PET-OMat-S (machine-learned potential) predicts that ordered AgAl<sub>0.5</sub>In<sub>0.5</sub>Te<sub>2</sub> in No. 5 has an enthalpy of mixing ΔH<sub>mix</sub> from the I-42d end members AgInTe<sub>2</sub> and AgAlTe<sub>2</sub> of -0.342 meV atom⁻¹.